Simulation summary

Compound; Case; Theory; Remark; S 2p3/2 BE shift (reference: S attached to C in COS vapor) [eV]; Initial-state component of the S 2p3/2 binding energy shift with respect to S bound to C in gaseous COS [eV]; S 2p3/2 BE shift due to final-state effects, referenced to S bound to C in COS vapor [eV]
hydroxylated monoclinic HfO2 (-111) facet with 2.3 terminal OH and 2.3 μ-OH groups per nm²; "S atom (in COS; bonded to C, and to Hf of the surface) of reacted COS (turned into CHO2S (with OH from the slab, on Hf)), adsorption density 0.76 nm⁻²"; r2SCAN ΔSCF on r2SCAN+rVV10 geometries; "not checked against measurements; other products may be lower"; -3.29; -1.18; -2.11